trigonal MgNiSb₂(011̄1) (space group P3̄m1), no spin by r2SCAN => surface formation energy 0.58 J/m^2